AgLiCdO$_{2}$ (#12) by r²SCAN+D4 => m$_{h}$* (harmonic average over directions) 0.281 m_e
CrCdAlF$_{6}$ (#149) by GGA-PBEsol (remark: doubtful: it relaxed to a cell whose proportions differ from the given one's by over 8%) => m$_{h}$* (harmonic average over directions) 1.038 m_e, maximum local spin moment 2.749 Bohr magnetons